First-principles data

At the r²SCAN level, Fe2Co7Pd3 [Cm] (remark: doubtful: it relaxed to a cell whose proportions differ from the given one's by over 8%) shows a volume of 12.2 Å³/atom. According to r2SCAN+D3(BJ), SSe [C2] has a volume of 27.3 Å³/atom.